Task: estimate the r²SCAN result for an O atom (bonded to 3 Ga; 3.61 Å from the defect) at interstitial H (charge -1; as H on metal; nearest metals Ga at 1.5 Å, Ga at 3.3 Å, Zn at 3.3 Å, Ga at 3.3 Å and Ga at 3.4 Å) in a-Ga-Zn-O (cation ratio Ga:Zn = 2:1) (remark: such values missed their lab check; a learned potential made the glass; usually not the lowest form at this charge; includes a lasting rearrangement of the glass).
Answer: ¹⁷O C_Q 6.06 MHz and electric field gradient asymmetry parameter 0.20

Task: estimate the PBEsol ΔSCF on r2SCAN+rVV10 geometries result for an N atom (bonded to 2 C, and to Ga of the surface) of intact adsorbed pyridine on bare β-Ga2O3(010) (coverage 0.73 per nm²) (remark: its lab check passed, but had no case like this; the surface is metastable, as it has a lower form; less sure, as electrons probably drifted into a level that the hole pulls down).
Answer: N 1s BE (vs. E_vac of the adsorbate-free surface, one-point calibration to experiment) 406.26 eV

Q: What does RPBE ΔSCF on r2SCAN+rVV10 geometries give for a surface Ta atom (bonded to 10 Ta, and to Ti of the adsorbate; 0.3 Å below the adsorbate-free surface's top heavy atom) beside the adsorbed product of the step TiCl3* → TiCl2* + Cl* (earlier: TiCl4 dissociates at its bond to Cl) on bare Ta(110) (coverage 0.81 per nm²) (remark: its lab check passed, but had no case like this; may be in another magnetic state; the product may have lower forms)?
A: The Ta 4f7/2 binding energy (referenced to the Fermi level, calibrated to one measured line) is 21.34 eV and the ΔBE(Ta 4f7/2) vs. the substrate peak is -0.23 eV.

Q: What does r2SCAN+rVV10 give for a wurtzite Al₀.₈₆Sc₀.₁₄N(0001) film sandwiched between Ta-terminated TaN(111) electrodes under short-circuit conditions (8 cation layers thick, ordered alloy with zigzag minority-cation chains, rock-salt TaN strained to match the film, abrupt single-domain model, interface with the polarization pointing away from it) (remark: not checked against measurements; an electrode reconstructed)?
A: The N_contacts/A for Sc(film)–Ta(electrode) is 6.6 per nm², the shortest contact distance between film Sc and electrode Ta atoms is 3.05 angstrom, the mean contact distance between the film's scandium and the electrode's tantalum atoms is 3.38 angstrom, the N_contacts/A for Al(film)–Ta(electrode) is 26.3 per nm², the shortest contact distance between film Al and electrode Ta atoms is 3.05 angstrom and the mean contact distance between the film's aluminum and the electrode's tantalum atoms is 3.22 angstrom.